First-principles data

Calculations on the point defect Na_Mo in La₂MoO₆ [I4₁/acd, No. 142] (1 of 4 replaced) with GGA-PBEsol (remark: doubtful: the cell isn't fully relaxed) yield an energy of substitution of 11.50 eV.

With HSE, we obtain for the point defect Ge_In (site 1 of 2) in ScInO₃ [R3, No. 146] (1 of 8 replaced) (remark: doubtful: it includes the strain energy of another functional's geometry) an energy of substitution of 2.54 eV.

Calculations on the point defect B_C (site 3 of 3) in Si₆C₅Ge [C222, No. 21] (1 of 20 replaced) with GGA-PBEsol yield an energy of substitution of 0.58 eV.

With GGA-PBEsol, we obtain for the point defect P_N (site 1 of 4) in ordered Sc₀.₅Al₀.₅N [C2/m, No. 12] (1 of 16 replaced) an energy of substitution of 4.20 eV.

With HSE, we obtain for Te substituting for Zn in Zn2SiO4 [I-42d] (1 in 8) (remark: doubtful: it includes the strain energy of another functional's geometry) an energy of substitution of 5.02 eV.

Calculations on the point defect Zn_Ni in L21 ScNi₂Al (1 of 16 replaced) with PET-OMat-S (machine-learned potential) yield an energy of substitution of 0.55 eV.

With DFT-LDA, we obtain for Pd substituting for Ni in Ca3NiGa3 [P-1] (1 in 4) (remark: doubtful: it includes the strain energy of another functional's geometry) an energy of substitution of -0.85 eV.

With DFT-LDA, we obtain for the point defect Ir_Co in full-Heusler Co₂FeAl (1 of 16 replaced) (remark: doubtful: it includes the strain energy of another functional's geometry) an energy of substitution of -0.01 eV.